Simulation summary

HfZrTaO6 in Cmmm was studied in r²SCAN, where its average DOS within approximately ±0.4 eV of the Fermi level equals 0.509 states/eV per atom and its ΔE relative to the I4mm configuration equals 7.643 meV atom⁻¹.
ZrTiTe6 in P-1, no. 2 was studied in r2SCAN+D3(BJ), where its average DOS within approximately ±0.4 eV of the Fermi level equals 0.305 states/eV per atom.
Within r²SCAN, Zr3Co4Ge2Si2 in Immm, no. 71 is found to have an average DOS within approximately ±0.4 eV of the Fermi level of 0.634 states/eV per atom, a modulus of rigidity (Hill average) of 111.2 GPa, an E_VRH of 277.4 GPa, a Poisson's ratio (Voigt–Reuss–Hill average) of 0.247, a longitudinal sound velocity v_l (polycrystalline) of 6.645 km/s and a transverse wave speed c_T in a polycrystalline solid of 3.851 km/s.
Ag2AlO4 in I41/a, no. 88 (with the lattice vectors of Ag2InO4) was studied in r²SCAN (remark: doubtful: the average over energy may be far from the value at the Fermi level itself, and can even change the other way), where its average DOS within approximately ±0.4 eV of the Fermi level equals 0.540 states/eV per atom.
Within LDA (VWN), V5Si3 in I4/mcm is found to have an average DOS within approximately ±0.4 eV of the Fermi level of 0.772 states/eV per atom.
Within DFT-LDA, SrFeCr2O8 in P-3m1, no. 164 (uniaxially strained by +2% along [11-20]) is found to have an average DOS within approximately ±0.4 eV of the Fermi level of 0.267 states/eV per atom, an electron spin polarization in an energy window around E_F of -98.41 % and a highest spin magnetic moment among all atomic sites of 3.498 μB.
Within HSE, Zn4Ag4Bi3Sb in I4mm (remark: doubtful: it relaxed to a cell whose proportions differ from the given one's by over 8%) is found to have an average DOS within approximately ±0.4 eV of the Fermi level of 0.282 states/eV per atom.
Within MVS, Mo2CoPtAl8 in R3, no. 146 is found to have an average DOS within approximately ±0.4 eV of the Fermi level of 0.361 states/eV per atom.
Within GGA-PBEsol, ZrCo6Si6 in P6/mmm, no. 191 (sheared by +2.25% between the [1-100] and [0001] axes) is found to have an average DOS within approximately ±0.4 eV of the Fermi level of 0.643 states/eV per atom, a total energy per atom referenced to zero strain of 2.373 meV atom⁻¹ and a shear stress of 2.877 GPa.
BaOsPtO6 in P-31c, no. 163 was studied in GGA-PBEsol (remark: doubtful: the average over energy may be far from the value at the Fermi level itself, and can even change the other way), where its average DOS within approximately ±0.4 eV of the Fermi level equals 0.442 states/eV per atom.
WMo2TaSe8 in P3m1, no. 156 was studied in DFT-LDA, where its average DOS within approximately ±0.4 eV of the Fermi level equals 0.220 states/eV per atom.
Eu3Zn6Al3SiGe2 in C2, no. 5 was studied in GGA-PBEsol, where its average DOS within approximately ±0.4 eV of the Fermi level equals 1.374 states/eV per atom, its electron spin polarization in an energy window around E_F equals 82.54 % and its highest spin magnetic moment among all atomic sites equals 6.514 μB.
V3As2 in P4/m, no. 83 (-4.5% biaxial strain parallel to (110)) was studied in r²SCAN (remark: doubtful), where its average DOS within approximately ±0.4 eV of the Fermi level equals 0.560 states/eV per atom, its electron spin polarization in an energy window around E_F equals 14.75 % and its highest spin magnetic moment among all atomic sites equals 1.720 μB.
Within rev-vdW-DF2, MnN2Se2 in C2/m, no. 12 (UUD spin structure) is found to have an average DOS within approximately ±0.4 eV of the Fermi level of 0.332 states/eV per atom, an electron spin polarization in an energy window around E_F of -17.27 % and a highest spin magnetic moment among all atomic sites of 2.734 μB.
Ti6NbAl5 in Cmmm, no. 65 (+1.6% biaxial strain parallel to (010)) was studied in r²SCAN, where its average DOS within approximately ±0.4 eV of the Fermi level equals 0.802 states/eV per atom, its total energy per atom referenced to zero strain equals 6.386 meV atom⁻¹ and its average in-plane stress (tensile positive) equals 3.763 GPa.
BaIn in P-1, no. 2 was studied in HSE, where its average DOS within approximately ±0.4 eV of the Fermi level equals 0.474 states/eV per atom.
ScZr5N6 in C2/m, no. 12 (under an applied pressure of 4 GPa) was studied in r²SCAN, where its average DOS within approximately ±0.4 eV of the Fermi level equals 0.276 states/eV per atom.
Within GGA-PBEsol, WTiSi2C4 in P3m1, no. 156 (P3m1 ordered phase, 20% dissimilar pairs) (remark: doubtful: the average over energy may be far from the value at the Fermi level itself, and can even change the other way) is found to have an average DOS within approximately ±0.4 eV of the Fermi level of 0.275 states/eV per atom.
Within r²SCAN, VNi6Ge6 in P6/mmm, no. 191 is found to have an average DOS within approximately ±0.4 eV of the Fermi level of 0.464 states/eV per atom, an electron spin polarization in an energy window around E_F of -9.37 %, a modulus of rigidity (Hill average) of 77.70 GPa, an E_VRH of 201.1 GPa, an elastic stiffness c11 of 240.0 GPa and an elastic stiffness c12 of 106.0 GPa.
Within HSE, Mn3AuN in P-4m2 (remark: doubtful: the average over energy may be far from the value at the Fermi level itself, and can even change the other way) is found to have an average DOS within approximately ±0.4 eV of the Fermi level of 0.209 states/eV per atom.
Within MS2, Mg2Sn5S5Se2 in R3m, no. 160 (-2.4% biaxial strain parallel to (10-10)) is found to have an average DOS within approximately ±0.4 eV of the Fermi level of 0.066 states/eV per atom.
Pb3TaTi2O9 in P-3m1, no. 164 was studied in GGA-PBEsol, where its average DOS within approximately ±0.4 eV of the Fermi level equals 0.245 states/eV per atom.
Within HSEsol, AlGaNAs in Pmm2, no. 25 (Pmm2 ordered phase, 44% dissimilar pairs) is found to have an average DOS within approximately ±0.4 eV of the Fermi level of 0.065 states/eV per atom.
Within r²SCAN, Ga4Al3N3Sb4 in R3m, no. 160 is found to have an average DOS within approximately ±0.4 eV of the Fermi level of 0.229 states/eV per atom.
Within MN15-L, Mo2InGaO8 in Imm2, no. 44 (under an applied pressure of 5 GPa) is found to have an average DOS within approximately ±0.4 eV of the Fermi level of 0.193 states/eV per atom, an electron spin polarization in an energy window around E_F of 99.32 % and a highest spin magnetic moment among all atomic sites of 1.419 μB.
La2IrO5 in I4/m (+1.6% biaxial strain in the (100) plane, other dimensions held) was studied in GGA-PBEsol, where its average DOS within approximately ±0.4 eV of the Fermi level equals 0.601 states/eV per atom, its total energy per atom referenced to zero strain equals 6.732 meV atom⁻¹ and its average in-plane stress (tensile positive) equals 4.730 GPa.
Within HSE06+D3(BJ), Zr3TiSe2Te6 in P2/m (remark: doubtful: the average over energy may be far from the value at the Fermi level itself, and can even change the other way) is found to have an average DOS within approximately ±0.4 eV of the Fermi level of 0.181 states/eV per atom.
Ni5Sn in R32, no. 155 (AFM stacking of FM (10-10) layers) was studied in AM05, where its average DOS within approximately ±0.4 eV of the Fermi level equals 1.521 states/eV per atom and its highest spin magnetic moment among all atomic sites equals 0.000 μB.
Within r²SCAN, Cu2ZnGaTe4 in Fmm2, no. 42 is found to have an average DOS within approximately ±0.4 eV of the Fermi level of 0.427 states/eV per atom.
Within HSE, Zn2AgS4 in Fd-3m, no. 227 (with the lattice vectors of Co2AgS4) is found to have an average DOS within approximately ±0.4 eV of the Fermi level of 0.553 states/eV per atom.
Sc3ZrIn2C2 in P-3m1, no. 164 was studied in r²SCAN, where its average DOS within approximately ±0.4 eV of the Fermi level equals 0.472 states/eV per atom.
Within GGA-PBEsol, RhCo3Ni in Imm2, no. 44 is found to have an average DOS within approximately ±0.4 eV of the Fermi level of 1.333 states/eV per atom and a highest spin magnetic moment among all atomic sites of 1.672 μB.